Relaxed structures from a DFT study of a free-standing (111) film of 6 cation layers cut from monoclinic (P21/c) ZrO2; bare, doped with 2 Al for Zr and 1 O vacancy per 49 Å² cell

They can include metastable forms, forms that only their symmetry keeps from distorting, and reference structures, such as a clean host or a free molecule. Many lattices were held, and may come from another functional. Learned potentials proposed many of the starting structures, and made any amorphous part.

A film (2 Al, 47 O and 22 Zr atoms), relaxed in r2SCAN+rVV10:
71
Lattice="7.3283 0 0 -3.1496 6.743 0 0 0 30.4" pbc="T T F"
O -1.198 6.093 6.984
O 1.734 5.415 7.25
O -0.358 1.221 7.321
O 3.45 2.056 7.503
Zr 1.621 1.053 7.932
Zr 5.212 0.654 7.99
Zr -0.169 4.855 8.178
Zr 3.166 4.111 8.253
O 1.255 3.226 8.596
O 5.234 4.101 8.636
O 0.111 6.646 9.108
O 3.096 5.969 9.253
O 5.471 1.617 9.783
O 1.088 0.965 9.983
O 3.249 3.416 10.207
O -0.188 4.399 10.392
Zr 5.274 3.41 10.72
Zr 1.334 2.939 10.83
Zr 6.533 0.208 11.011
Zr -0.511 6.505 11.121
O -2.407 5.517 11.454
O 1.484 6.536 11.644
O -0.491 2.198 11.845
O 2.376 1.522 12.099
O 1.792 3.96 12.571
O 4.681 3.259 12.805
O -0.45 5.644 13.093
O 3.453 6.677 13.255
Zr 1.547 5.697 13.624
Zr -2.356 5.219 13.691
Zr 2.805 2.526 13.839
Zr 6.233 2.052 13.911
O 4.332 1.08 14.284
O 0.895 2.118 14.462
O 3.102 4.479 14.701
O -1.369 3.782 14.962
O -1.937 6.245 15.443
O 0.943 5.567 15.669
O 6.293 1.194 15.903
O 2.856 2.219 16.08
Zr 0.949 1.259 16.447
Zr 4.386 0.787 16.513
Zr -0.947 4.799 16.719
Zr 2.521 4.331 16.763
O 0.61 3.384 17.125
O 4.496 4.358 17.324
O 2.523 0.041 17.57
O 2.247 6.089 17.768
O 4.819 1.796 18.28
O 0.36 1.153 18.504
O 2.568 3.508 18.754
O -0.883 4.483 18.959
Zr 0.661 3.097 19.362
Zr 4.535 3.516 19.393
Zr 5.833 0.346 19.477
Zr -1.161 6.727 19.611
O 4.324 5.703 19.811
O 0.804 6.682 20.191
O 6.012 2.234 20.504
O 1.736 1.716 20.618
O 1.002 4.19 21.041
O 3.866 3.771 21.462
Al 4.335 5.448 21.622
O 3.011 6.614 21.746
O -1.29 5.894 21.824
Al 5.931 1.624 22.246
Zr 0.79 6.022 22.233
Zr 1.846 2.966 22.395
O 4.267 1.222 22.799
O 0.106 2.173 22.945
O 1.665 4.681 23.416

A film (2 Al, 47 O and 22 Zr atoms), relaxed in r2SCAN+rVV10:
71
Lattice="7.3283 0 0 -3.1496 6.743 0 0 0 30.5" pbc="T T F"
O -1.153 6.116 7.004
O -0.313 1.242 7.341
O 1.778 5.437 7.271
O 3.494 2.079 7.524
Zr 5.257 0.676 8.011
Zr 1.665 1.076 7.952
Zr -0.125 4.878 8.199
Zr 3.21 4.133 8.274
O 1.298 3.248 8.617
O 5.277 4.126 8.657
O 0.154 6.67 9.129
O 3.139 5.991 9.275
O 5.516 1.641 9.802
O 1.132 0.988 10.003
O 3.293 3.435 10.227
O -0.144 4.423 10.411
Zr 5.318 3.433 10.741
Zr 1.377 2.963 10.852
Zr 6.577 0.234 11.031
Zr -0.469 6.529 11.14
O -2.364 5.539 11.473
O 1.526 6.564 11.663
O -0.45 2.225 11.867
O 2.411 1.542 12.125
O 1.842 3.987 12.588
O 4.72 3.282 12.827
O -0.406 5.657 13.107
O 3.497 6.702 13.269
Zr 1.59 5.725 13.638
Zr -2.315 5.243 13.707
Zr 6.273 2.074 13.935
Zr 2.845 2.553 13.862
O 4.368 1.103 14.304
O 0.933 2.154 14.485
O 3.139 4.514 14.724
O -1.334 3.805 14.988
O -1.88 6.28 15.447
O 0.979 5.585 15.69
O 6.338 1.187 15.913
O 2.896 2.255 16.099
Zr 4.421 0.812 16.539
Zr 0.989 1.287 16.471
Zr -0.892 4.852 16.725
Zr 2.545 4.366 16.778
O 0.651 3.408 17.142
O 4.529 4.403 17.32
O 2.543 0.089 17.589
O 2.253 6.097 17.821
O 4.875 1.836 18.246
O 0.389 1.186 18.537
O 2.61 3.517 18.811
O -0.836 4.543 18.941
Zr 4.61 3.565 19.31
Zr 0.686 3.138 19.372
Zr 5.854 0.361 19.551
Zr 1.982 0.054 19.664
O 4.343 5.705 19.827
O 3.932 0.058 20.188
O 5.979 2.282 20.441
O 1.593 1.769 20.732
O 0.927 4.236 21.075
O 4.283 3.762 21.625
Al 4.374 5.509 21.644
O 2.908 6.478 21.695
O -1.272 6.03 21.815
Al 5.336 2.37 22.172
Zr 0.86 6.124 22.25
Zr 1.374 2.956 22.532
O 4.062 1.32 22.805
O -0.439 2.507 22.992
O 1.51 4.68 23.496

A film (2 Al, 47 O and 22 Zr atoms), relaxed in r2SCAN+rVV10:
71
Lattice="7.3283 0 0 -3.1496 6.743 0 0 0 30.2" pbc="T T F"
O -1.221 6.086 7.008
O -0.379 1.216 7.341
O 1.712 5.408 7.268
O 3.429 2.048 7.524
Zr 5.19 0.647 8.006
Zr 1.598 1.047 7.955
Zr -0.189 4.847 8.201
Zr 3.144 4.103 8.271
O 1.236 3.22 8.617
O 5.215 4.089 8.654
O 0.093 6.638 9.13
O 3.082 5.963 9.266
O 5.447 1.605 9.802
O 1.071 0.96 10.006
O 3.229 3.415 10.227
O -0.207 4.39 10.413
Zr 5.256 3.4 10.734
Zr 1.319 2.934 10.86
Zr 6.514 0.198 11.025
Zr -0.527 6.5 11.144
O -2.424 5.509 11.472
O 1.469 6.522 11.665
O -0.513 2.187 11.862
O 2.364 1.516 12.12
O 1.77 3.952 12.601
O 4.658 3.247 12.819
O -0.468 5.64 13.116
O 3.434 6.666 13.271
Zr -2.379 5.207 13.698
Zr 1.528 5.695 13.652
Zr 6.207 2.03 13.92
Zr 2.794 2.515 13.872
O 4.32 1.07 14.306
O 0.878 2.091 14.473
O 3.079 4.474 14.724
O -1.373 3.768 14.958
O -1.957 6.229 15.446
O 0.945 5.58 15.726
O 6.271 1.189 15.936
O 2.854 2.209 16.107
Zr 0.938 1.253 16.448
Zr 4.399 0.786 16.601
Zr -0.953 4.78 16.697
Zr 2.495 4.349 16.801
O 0.59 3.353 17.109
O 4.486 4.336 17.313
O 2.477 0.039 17.564
O 2.235 6.073 17.889
O 4.76 1.737 18.397
O 0.308 1.129 18.51
O 2.523 3.483 18.755
O -0.845 4.493 18.915
Zr 0.657 3.05 19.354
Zr 4.526 3.533 19.372
Zr -1.221 6.627 19.532
Zr 5.849 0.333 19.668
O 4.357 5.651 19.904
O 0.725 6.567 20.323
O 6.096 2.353 20.512
O 1.603 1.552 20.637
O 3.615 3.376 21.197
O 0.686 4.034 21.227
O 2.899 6.429 21.707
Al -0.761 3.239 22.033
Al 3.877 4.909 22.105
Zr 1.043 5.881 22.276
O -1.701 4.692 22.379
Zr 2.12 2.412 22.47
O 3.236 0.749 22.955
O 0.254 2.328 23.109
O 2.467 4.447 23.192

A film (2 Al, 47 O and 22 Zr atoms), relaxed in r2SCAN+rVV10:
71
Lattice="7.3283 0 0 -3.1496 6.743 0 0 0 30.1" pbc="T T F"
O -1.212 6.126 6.982
O 1.717 5.446 7.245
O -0.374 1.247 7.319
O 3.435 2.088 7.498
Zr 1.605 1.085 7.93
Zr 5.194 0.685 7.985
Zr 3.148 4.141 8.249
Zr -0.184 4.889 8.177
O 1.238 3.257 8.592
O 5.216 4.137 8.633
O 0.093 6.682 9.107
O 3.072 5.996 9.254
O 5.457 1.651 9.774
O 1.071 0.999 9.981
O 3.235 3.436 10.2
O -0.201 4.434 10.384
Zr 5.26 3.445 10.712
Zr 1.319 2.972 10.831
Zr 6.517 0.246 11.003
Zr -0.527 6.54 11.122
O -2.427 5.549 11.448
O 1.464 6.583 11.645
O -0.514 2.242 11.835
O 2.337 1.547 12.117
O 1.804 4.008 12.559
O 4.653 3.288 12.802
O -0.458 5.625 13.071
O 3.434 6.722 13.239
Zr 1.53 5.736 13.617
Zr -2.383 5.258 13.678
Zr 6.191 2.087 13.895
Zr 2.781 2.584 13.85
O 4.282 1.103 14.269
O 0.853 2.192 14.444
O 3.081 4.55 14.717
O -1.435 3.801 14.985
O -1.883 6.309 15.368
O 0.915 5.591 15.69
O 6.253 1.206 15.858
O 2.833 2.291 16.072
Zr 0.909 1.294 16.388
Zr 4.322 0.834 16.498
Zr -0.908 4.84 16.687
Zr 2.511 4.455 16.823
O 0.615 3.372 17.144
O 4.508 4.59 17.375
O 2.415 0.087 17.558
O 2.211 6.215 17.787
O 4.774 1.893 18.21
O 0.204 1.007 18.441
O 2.581 3.66 18.788
O -0.745 4.628 18.945
Al 5.818 0.681 19.084
Al -1.576 6.626 19.162
Zr 4.578 3.628 19.344
Zr 0.701 3.072 19.357
O 2.061 1.34 20.095
O 6.203 2.266 20.226
O 4.615 5.665 20.167
O 1.885 6.617 20.456
O 4.03 3.347 21.329
O 1.137 3.684 21.288
Zr 2.284 1.699 21.992
Zr 1.19 5.694 21.965
O -0.805 6.31 22.09
Zr 4.678 5.29 22.21
Zr 5.835 2.143 22.264
O 0.363 1.26 22.595
O 4.181 1.128 22.815
O 2.874 5.512 23.006
O -1.487 3.894 23.118

A film (2 Al, 47 O and 22 Zr atoms), relaxed in r2SCAN+rVV10:
71
Lattice="7.3283 0 0 -3.1496 6.743 0 0 0 30" pbc="T T F"
O -1.217 6.178 6.993
O -0.37 1.324 7.324
O 1.723 5.505 7.25
O 3.437 2.143 7.508
Zr 1.607 1.141 7.936
Zr 5.202 0.743 7.989
Zr -0.179 4.94 8.183
Zr 3.157 4.202 8.255
O 1.25 3.317 8.602
O 5.228 4.175 8.638
O 0.105 6.729 9.11
O 3.11 6.067 9.238
O 5.442 1.692 9.793
O 1.085 1.055 9.987
O 3.237 3.533 10.217
O -0.199 4.481 10.4
Zr 5.266 3.49 10.718
Zr 1.331 3.026 10.84
Zr 6.526 0.287 11.011
Zr -0.514 6.596 11.124
O -2.406 5.604 11.457
O 1.488 6.581 11.639
O -0.498 2.269 11.841
O 2.405 1.624 12.082
O 1.754 4.027 12.607
O 4.674 3.346 12.808
O -0.462 5.787 13.11
O 3.44 6.741 13.267
Zr 1.541 5.775 13.632
Zr -2.357 5.289 13.681
Zr 6.219 2.132 13.909
Zr 2.792 2.581 13.865
O 4.328 1.156 14.278
O 0.901 2.131 14.456
O 3.105 4.526 14.725
O -1.278 3.901 14.902
O -1.978 6.274 15.485
O 0.952 5.658 15.711
O 6.251 1.37 15.9
O 2.846 2.221 16.14
Zr 0.934 1.284 16.452
Zr 4.414 0.827 16.568
Zr -0.904 4.857 16.705
Zr 2.553 4.418 16.801
O 0.655 3.489 17.163
O 4.597 4.247 17.309
O 2.497 6.188 17.694
O -0.725 6.708 17.72
O 0.166 1.276 18.351
O 4.758 1.659 18.412
O 2.598 3.687 18.803
Al 6.088 0.415 19.193
O -0.814 4.538 19.164
Zr 0.729 3.015 19.321
Zr 4.577 3.442 19.269
Al -1.212 6.405 19.507
O 2.078 1.43 20.006
O 4.405 5.913 19.985
O 1.749 6.335 20.283
O 6.276 2.063 20.361
O 4.098 3.409 21.299
O 1.198 3.559 21.379
O -0.815 6.249 21.483
Zr 2.287 1.744 21.906
Zr 1.163 5.604 21.892
Zr 4.643 5.315 22.046
Zr 5.918 2.154 22.312
O 0.456 1.159 22.641
O 4.17 1.086 22.677
O 2.895 5.572 22.901
O -1.387 4.006 23.007

A film (2 Al, 47 O and 22 Zr atoms), relaxed in r2SCAN+rVV10:
71
Lattice="7.3283 0 0 -3.1496 6.743 0 0 0 30" pbc="T T F"
O -1.272 6.164 6.99
O 1.664 5.49 7.249
O -0.428 1.303 7.323
O 3.379 2.129 7.506
Zr 1.55 1.127 7.934
Zr 5.143 0.728 7.989
Zr -0.238 4.927 8.182
Zr 3.097 4.186 8.254
O 1.189 3.302 8.6
O 5.167 4.167 8.638
O 0.044 6.718 9.11
O 3.04 6.048 9.244
O 5.39 1.684 9.788
O 1.023 1.041 9.985
O 3.179 3.506 10.213
O -0.257 4.47 10.396
Zr 5.207 3.48 10.719
Zr 1.269 3.012 10.837
Zr 6.466 0.279 11.01
Zr -0.577 6.582 11.124
O -2.471 5.591 11.455
O 1.423 6.587 11.641
O -0.56 2.265 11.84
O 2.323 1.602 12.095
O 1.713 4.024 12.592
O 4.61 3.333 12.808
O -0.517 5.735 13.096
O 3.381 6.739 13.259
Zr 1.482 5.767 13.624
Zr -2.421 5.283 13.684
Zr 6.153 2.124 13.909
Zr 2.724 2.589 13.863
O 4.249 1.144 14.276
O 0.825 2.154 14.456
O 3.04 4.542 14.726
O -1.392 3.872 14.935
O -1.99 6.295 15.451
O 0.876 5.638 15.695
O 6.189 1.313 15.885
O 2.776 2.255 16.117
Zr 0.862 1.285 16.447
Zr 4.304 0.839 16.523
Zr -0.956 4.862 16.707
Zr 2.481 4.445 16.809
O 0.596 3.446 17.143
O 4.51 4.384 17.338
O 2.37 0.005 17.691
O 2.314 6.218 17.721
O 4.668 1.787 18.324
O 0.093 1.215 18.376
O 2.531 3.711 18.806
Al 5.863 0.61 19.095
O -0.776 4.576 19.077
Zr 0.674 3.005 19.306
Zr 4.509 3.568 19.313
Al -1.242 6.393 19.489
O 2.032 1.411 19.991
O 4.481 5.714 20.045
O 6.166 2.175 20.304
O 1.806 6.448 20.337
O 4.001 3.369 21.339
O 1.147 3.57 21.345
O -0.807 6.252 21.508
Zr 2.267 1.745 21.886
Zr 1.164 5.612 21.886
Zr 4.627 5.321 22.091
Zr 5.847 2.142 22.281
O 0.395 1.133 22.563
O 4.132 1.077 22.708
O 2.86 5.54 22.939
O -1.433 3.974 23.01

A film (2 Al, 47 O and 22 Zr atoms), relaxed in r2SCAN+rVV10:
71
Lattice="7.3283 0 0 -3.1496 6.743 0 0 0 30.2" pbc="T T F"
O -1.228 6.138 6.978
O 1.729 5.474 7.219
O -0.37 1.313 7.296
O 3.439 2.104 7.488
Zr 1.601 1.109 7.916
Zr 5.206 0.713 7.961
Zr 3.164 4.171 8.221
Zr -0.175 4.902 8.154
O 1.264 3.29 8.577
O 5.241 4.114 8.608
O 0.126 6.68 9.082
O 3.144 6.043 9.187
O 5.426 1.636 9.783
O 1.099 1.029 9.955
O 3.243 3.547 10.195
O -0.196 4.429 10.378
Zr 5.272 3.444 10.68
Zr 1.349 2.998 10.816
Zr 6.527 0.214 10.986
Zr -0.47 6.557 11.099
O -2.365 5.576 11.421
O 1.518 6.492 11.633
O -0.485 2.195 11.815
O 2.479 1.616 11.99
O 1.74 3.985 12.622
O 4.683 3.33 12.783
O -0.444 5.819 13.109
O 3.447 6.623 13.26
Zr -2.312 5.239 13.625
Zr 1.553 5.736 13.728
Zr 2.817 2.528 13.791
Zr 6.27 2.058 13.861
O 4.407 1.154 14.182
O 0.961 1.932 14.372
O -1.086 3.859 14.781
O 2.956 4.395 14.848
O -1.984 6.163 15.403
O 6.251 1.238 15.894
O 1.002 5.969 15.85
O 3.006 2.065 16.048
Al 4.481 0.973 16.249
Zr 0.944 1.188 16.339
Al 2.805 3.8 16.602
Zr -0.736 4.861 16.554
O 0.878 3.395 16.872
O 4.578 4.155 17.055
O -0.835 6.719 17.542
O 4.769 1.465 18.075
O 0.291 1.175 18.405
O 2.638 3.792 18.491
O -0.816 4.387 18.723
Zr 4.631 3.406 18.963
Zr 0.807 3.11 19.121
Zr 5.945 0.386 19.468
Zr -1.166 6.591 19.495
O 4.306 5.633 19.775
O 0.909 6.398 19.941
O 6.123 2.257 20.228
O 1.938 1.704 20.305
O 0.948 3.968 20.97
O 4.018 3.375 21.051
O 6 0.022 21.61
O -1.124 5.92 21.607
Zr 0.943 5.836 21.928
Zr 4.287 5.131 21.993
Zr 2.054 2.581 22.172
Zr 5.628 2.21 22.284
O 3.818 1.196 22.66
O 0.302 1.984 22.836
O 2.377 4.553 22.923
O 5.3 3.902 23.222

A film (2 Al, 47 O and 22 Zr atoms), relaxed in r2SCAN+rVV10:
71
Lattice="7.3283 0 0 -3.1496 6.743 0 0 0 30.1" pbc="T T F"
O -1.219 6.103 6.995
O -0.358 1.291 7.322
O 1.732 5.448 7.255
O 3.449 2.075 7.509
Zr 1.618 1.074 7.93
Zr 5.218 0.696 7.994
Zr -0.163 4.872 8.181
Zr 3.177 4.148 8.253
O 1.28 3.255 8.604
O 5.253 4.088 8.641
O 0.107 6.657 9.108
O 3.166 6.025 9.2
O 5.426 1.617 9.812
O 1.099 1.003 9.985
O 3.252 3.532 10.227
O -0.174 4.397 10.401
Zr 5.287 3.44 10.726
Zr 1.364 2.947 10.825
Zr 6.55 0.196 10.999
Zr -0.501 6.522 11.123
O -2.361 5.541 11.424
O 1.518 6.422 11.604
O -0.486 2.186 11.832
O 2.537 1.582 12.012
O 1.751 3.926 12.646
O 4.719 3.36 12.866
O -0.472 5.74 13.155
O 3.487 6.606 13.235
Zr 1.574 5.698 13.604
Zr 2.883 2.557 13.825
Zr -2.321 5.236 13.799
Zr 6.318 2.045 13.905
O 4.445 1.072 14.17
O 1.007 1.852 14.302
O 3.023 4.521 14.895
O -1.287 3.73 15.027
O 0.847 5.596 15.637
O -1.896 5.989 15.713
O 6.419 1.151 15.8
O 2.942 2.159 15.873
Zr 1.112 1.206 16.309
Zr 4.456 0.822 16.372
Al -0.631 4.75 16.368
Al 2.231 4.533 16.594
O 0.732 3.482 16.882
O 2.718 0.311 17.529
O 2.379 6.083 17.582
O 4.989 1.898 18.04
O 2.8 3.684 18.19
O -1.05 4.586 18.235
O 0.434 1.204 18.333
Zr 0.767 3.21 19.016
Zr 4.61 3.615 19.023
Zr 5.964 0.433 19.244
Zr 2.026 0.018 19.367
O 4.351 5.721 19.736
O 4.049 0.027 19.923
O -1.054 2.518 20.125
O 1.935 1.895 20.204
O 1.084 4.252 20.723
O 4.066 3.502 20.999
O 6.068 0.208 21.515
O -1.081 6.098 21.497
Zr 0.99 6.069 21.84
Zr 4.342 5.323 21.922
Zr 2.129 2.769 22.048
Zr 5.719 2.369 22.149
O 3.859 1.377 22.577
O 0.374 2.217 22.723
O 2.416 4.729 22.804
O 5.368 4.069 23.105

A film (2 Al, 47 O and 22 Zr atoms), relaxed in r2SCAN+rVV10:
71
Lattice="7.3283 0 0 -3.1496 6.743 0 0 0 30.1" pbc="T T F"
O -1.231 6.149 6.987
O 1.707 5.475 7.25
O -0.381 1.269 7.316
O 3.421 2.108 7.512
Zr 1.597 1.113 7.933
Zr 5.196 0.703 7.995
Zr -0.209 4.901 8.176
Zr 3.132 4.174 8.254
O 1.219 3.281 8.579
O 5.201 4.141 8.628
O 0.08 6.703 9.102
O 3.074 6.023 9.259
O 5.487 1.675 9.786
O 1.048 1.05 10.001
O 3.19 3.493 10.214
O -0.205 4.445 10.388
Zr 5.227 3.442 10.726
Zr 1.282 3.016 10.833
Zr 6.548 0.276 11.023
Zr -0.512 6.572 11.109
O -2.342 5.529 11.379
O 1.478 6.633 11.64
O -0.586 2.278 11.979
O 2.374 1.616 12.054
O 1.651 4.01 12.634
O 4.513 3.29 12.752
O -0.441 5.907 13.129
O 3.534 6.606 13.096
Zr -2.32 5.209 13.572
Zr 1.623 5.881 13.621
Zr 2.746 2.633 13.74
Al -0.955 2.186 13.831
O 0.754 1.997 14.437
O 3.08 4.542 14.634
O 5.108 1.135 14.689
O -1.22 3.757 14.734
O -2.052 6.207 15.391
O 0.883 5.701 15.584
O 2.972 2.061 15.82
Zr 1.177 1.248 16.304
Al 4.316 0.746 16.433
Zr -0.868 4.798 16.463
Zr 2.535 4.494 16.62
O 0.701 3.363 16.913
O 4.529 4.354 17.074
O 2.521 6.375 17.3
O 2.681 0.079 17.392
O 4.814 1.783 17.922
O 0.472 1.134 18.301
O 2.574 3.76 18.597
O -0.824 4.508 18.684
Zr 4.615 3.503 18.971
Zr 5.937 0.375 19.225
Zr 0.725 3.107 19.157
Zr -1.136 6.636 19.425
O 4.325 5.677 19.721
O 0.926 6.52 19.868
O 6.16 2.284 20.093
O 1.9 1.726 20.31
O 4.044 3.406 21.012
O 0.917 4.021 20.96
O 6.026 0.065 21.525
O -1.092 5.995 21.492
Zr 4.322 5.197 21.926
Zr 0.996 5.921 21.864
Zr 2.078 2.629 22.146
Zr 5.677 2.241 22.18
O 3.856 1.246 22.613
O 0.331 2.013 22.798
O 2.421 4.612 22.859
O 5.376 3.954 23.113
